{"compound": "reaction Cu(CH3N(CH3)CH2CH(CH2)O)(dmap)* → Cu(dmap)* + CH3N(CH3)CH2CH(CH2)O* on Al-terminated θ-CuAl2(001)", "system": "dmap: 1-dimethylamino-2-propoxide", "method": "harmonic transition-state theory on r2SCAN+rVV10//rev-vdW-DF2", "remark": "the same calculation in rev-vdW-DF2 missed its lab check on barriers; a bond is so stretched that an adsorbate may be little more than its pieces; the barrier may be too low, as DFT didn't follow the whole path", "log10(kf/s⁻¹) at 200 °C": 8.6, "log10(kf/s⁻¹) at 300 °C": 9.3, "log10(kf/s⁻¹) at 400 °C": 9.8}
{"compound": "CCHCH2CCCHCHC* fragmentation step giving CCHCH2CC* + CHCHC* on an Ru(0001) slab", "method": "harmonic transition-state theory on rev-vdW-DF2", "remark": "this method missed its lab check on barriers", "log10(kf/s⁻¹) at 200 °C": 1.8, "log10(kf/s⁻¹) at 300 °C": 3.8, "log10(kf/s⁻¹) at 400 °C": 5.3, "log10(k_rev/s⁻¹) at 300 °C, per site at unit coverages": 4.1}
{"compound": "dissociation of adsorbed cyclo[CH(SiCl2)CHCHCHCH] into adsorbed Cp and SiCl2 on the Ni-terminated (100) surface of δ-Ni2Si (lattice parameters b < a < c)", "method": "harmonic transition-state theory on optB88-vdW//rev-vdW-DF2", "remark": "the same calculation in rev-vdW-DF2 missed its lab check on barriers", "log10(kf/s⁻¹) at 200 °C": 1.5, "log10(kf/s⁻¹) at 300 °C": 3.8, "log10(kf/s⁻¹) at 400 °C": 5.4, "log10(k_rev/s⁻¹) at 300 °C, per site at unit coverages": 5.2}
{"compound": "bond scission of adsorbed SiCH3 that gives CH3* and Si* on cobalt (0001)", "method": "harmonic transition-state theory on rev-vdW-DF2", "remark": "this method missed its lab check on barriers", "log10(kf/s⁻¹) at 200 °C": -1.0, "log10(kf/s⁻¹) at 300 °C": 1.3, "log10(kf/s⁻¹) at 400 °C": 3.0, "log10(k_rev/s⁻¹) at 300 °C, per site at unit coverages": 6.4}
{"compound": "the reaction CHNH* → CH* + NH* on Rh(111)", "method": "harmonic transition-state theory on RPBE//rev-vdW-DF2", "log10(kf/s⁻¹) at 200 °C": 1.9, "log10(kf/s⁻¹) at 300 °C": 3.9, "log10(kf/s⁻¹) at 400 °C": 5.2, "log10(k_rev/s⁻¹) at 300 °C, per site at unit coverages": -1.5}
{"compound": "the reaction Al(C2H5)3* → Al(C2H5)2* + C2H5* on Al-terminated Al3Ti(110) precovered with 6.4 I per nm²", "system": "1.4 nm² cell", "method": "harmonic transition-state theory on optB88-vdW//rev-vdW-DF2", "remark": "the same calculation in rev-vdW-DF2 missed its lab check on clean surfaces' barriers; the barrier may be too high, as the path starts above the reactants' lowest state; may be too fast, as any rise to the separated fragments isn't counted", "log10(kf/s⁻¹) at 200 °C": -12.3, "log10(kf/s⁻¹) at 300 °C": -8.3, "log10(kf/s⁻¹) at 400 °C": -5.5, "log10 γ (reaction probability per gas-phase collision with the surface, no blocking by the layer, 300 °C)": -18.6}
{"compound": "reaction Al(C2H5)2* + TaF5* → Al(C2H5)2F* + TaF4* on the Al-terminated Al3Ta(110) surface", "method": "harmonic transition-state theory on optB88-vdW//rev-vdW-DF2", "remark": "the same calculation in rev-vdW-DF2 missed its lab check on barriers", "log10 of the forward rate constant in s⁻¹ at 200 °C, per site at unit coverages": 11.8, "log10 of the forward rate constant in s⁻¹ at 300 °C, per site at unit coverages": 11.8, "log10 of the forward rate constant in s⁻¹ at 400 °C, per site at unit coverages": 11.8, "log10(k_rev/s⁻¹) at 300 °C, per site at unit coverages": 5.4}
{"compound": "the reaction Mo(C6H6)* → Mo* + C6H6* on Mo(110) precovered with 4.5 CN per nm²", "system": "1.12 nm² cell", "method": "harmonic transition-state theory on r2SCAN+rVV10//rev-vdW-DF2", "remark": "the same calculation in rev-vdW-DF2 missed its lab check on clean surfaces' barriers; the layer rearranges into a higher form than its reference, and a lower one may exist; only an estimate, as no saddle converged", "log10(kf/s⁻¹) at 200 °C": -14.8, "log10(kf/s⁻¹) at 300 °C": -10.0, "log10(kf/s⁻¹) at 400 °C": -6.5, "log10(k_rev/s⁻¹) at 300 °C, per site at unit coverages": -6.2}
{"compound": "SiBrI2(a) → SiI2(a) + Br(a) step on the C49-TiSi2(021) slab terminated by Si (bulk cell with a < c < b)", "method": "harmonic transition-state theory on RPBE//rev-vdW-DF2", "remark": "the surface itself rearranges; an adsorbate has partly split; the barrier may be far too high, as the path may not begin at the reactant's lowest pose; an earlier saddle may be higher", "log10(kf/s⁻¹) at 200 °C": 10.4, "log10(kf/s⁻¹) at 300 °C": 10.8, "log10(kf/s⁻¹) at 400 °C": 11.1}
{"compound": "Al(CH3)2ClI* dissociation to Al(CH3)2I* + Cl* on the Al3Sc(111) surface exposing both Al and Sc", "method": "harmonic transition-state theory on r2SCAN+rVV10//rev-vdW-DF2", "remark": "the same calculation in rev-vdW-DF2 missed its lab check on barriers", "log10(kf/s⁻¹) at 200 °C": 8.6, "log10(kf/s⁻¹) at 300 °C": 9.2, "log10(kf/s⁻¹) at 400 °C": 9.7, "log10(k_rev/s⁻¹) at 300 °C, per site at unit coverages": 7.5}
{"compound": "formation of surface-bound Al(Me-amd) and CH3 species from adsorbed Al(Me-amd)(CH3) on the Al/Ir-terminated (110) facet of IrAl", "system": "Me-amd: N,N'-dimethylacetamidinate", "method": "harmonic transition-state theory on r2SCAN+rVV10//rev-vdW-DF2", "remark": "the same calculation in rev-vdW-DF2 missed its lab check on barriers", "log10(kf/s⁻¹) at 200 °C": 9.1, "log10(kf/s⁻¹) at 300 °C": 9.9, "log10(kf/s⁻¹) at 400 °C": 10.4, "log10(k_rev/s⁻¹) at 300 °C, per site at unit coverages": 6.4}
{"compound": "reaction Co(tmeda)(C2H5)Cl* → Co(tmeda)(C2H4)Cl* + H* on Al/Co-terminated CoAl(110)", "system": "tmeda: tetramethylethylenediamine", "method": "harmonic transition-state theory on r2SCAN+rVV10//rev-vdW-DF2", "remark": "the same calculation in rev-vdW-DF2 missed its lab check on barriers; the energy of spin polarization is rev-vdW-DF2's; the program warned about an electronic state; the slab's lower magnetic state isn't used", "log10(kf/s⁻¹) at 200 °C": 11.4, "log10(kf/s⁻¹) at 300 °C": 11.7, "log10(kf/s⁻¹) at 400 °C": 11.9}
{"compound": "the reaction cyclo[CH2CH2CH2CH2CHCH]* → cyclo[CH2CH2CH2CHCHCH]* + H* on Ir(211)", "method": "harmonic transition-state theory on RPBE//rev-vdW-DF2", "log10(kf/s⁻¹) at 200 °C": 11.9, "log10(kf/s⁻¹) at 300 °C": 12.1, "log10(kf/s⁻¹) at 400 °C": 12.3, "log10(k_rev/s⁻¹) at 300 °C, per site at unit coverages": 4.2, "reactive sticking coefficient at 300 °C (log10)": 0.0}
{"compound": "CH3C(CH2)NC(a) → CH3C(CH2)N(a) + C(a), NiSi(111), Ni/Si termination", "method": "harmonic transition-state theory on optB88-vdW//rev-vdW-DF2", "remark": "the same calculation in rev-vdW-DF2 missed its lab check on barriers; the surface itself rearranges; the barrier may be far too high, as the path may not begin at the reactant's lowest pose", "log10(kf/s⁻¹) at 200 °C": 0.5, "log10(kf/s⁻¹) at 300 °C": 2.9, "log10(kf/s⁻¹) at 400 °C": 4.6, "log10(k_rev/s⁻¹) at 300 °C, per site at unit coverages": -1.1}
{"compound": "bond scission of adsorbed Ru(C2H5)Cl(CO)3 that gives RuCl(CO)3* and C2H5* on the Al-terminated (100) surface of RuAl", "method": "harmonic transition-state theory on RPBE//rev-vdW-DF2", "log10(kf/s⁻¹) at 200 °C": 7.6, "log10(kf/s⁻¹) at 300 °C": 8.7, "log10(kf/s⁻¹) at 400 °C": 9.5, "log10(k_rev/s⁻¹) at 300 °C, per site at unit coverages": 1.9}
{"compound": "O atom transfer from adsorbed MoO2Cl2 to the Si-terminated (112) surface of tetragonal MoSi2, leaving MoOCl2*", "method": "harmonic transition-state theory on r2SCAN+rVV10//rev-vdW-DF2", "remark": "the same calculation in rev-vdW-DF2 missed its lab check on barriers", "log10(kf/s⁻¹) at 200 °C": 11.2, "log10(kf/s⁻¹) at 300 °C": 11.5, "log10(kf/s⁻¹) at 400 °C": 11.7, "log10(k_rev/s⁻¹) at 300 °C, per site at unit coverages": 5.5, "reactive sticking coefficient at 300 °C (log10)": 0.0}